Computed values

compound & case & functional & remark & C_Q (e²qQ/h) of ¹⁷O [MHz] \\
\hline
InGaZnO4 with an amorphous structure & O atom (bonded to 3 In and 1 Zn; 2.94 Å from the defect) at interstitial H (charge +1; as a hydroxyl; nearest metals Ga at 2.3 Å, Zn at 2.5 Å, Zn at 2.5 Å, In at 2.6 Å and Zn at 2.7 Å) & HSE06 on r2SCAN geometries & such values missed their lab check; a learned potential made the glass & 3.57 \\